DFT results

Compound & Symmetry & Theory & ΔE$_{f}$ [eV atom⁻¹] \\
\hline
Rb2AuF & R-3m & r2SCAN & -1.53 \\
VReB$_{2}$ & Amm2, #38 & r2SCAN & -0.62 \\
InCuBe$_{2}$Te$_{4}$ & I-42m, #121 & PBEsol & -0.25 \\
Li$_{4}$IClBr$_{2}$ & I-4, #82 & vdW-DF-cx & -1.78 \\